Calculated properties

2H-WS$_{2}$, nickel at an interstitial site, atoms exchanged with reservoirs of the pure elements | r2SCAN+rVV10 with HSE06 band edges (remark: a lower state may be missing; not checked against measurements) | energy of defect formation with the Fermi level at the gap centre: 0.64 eV | preferred defect charge q with the electron chemical potential at mid-gap: 0.00 e
MgO (Fm-3m), interstitial Mn, with the pure elements as reservoirs | r2SCAN with HSE06 band edges (remark: a lower state may be missing; not checked against measurements) | energy of defect formation with the Fermi level at the gap centre: 8.15 eV | preferred defect charge q with the electron chemical potential at mid-gap: 1 e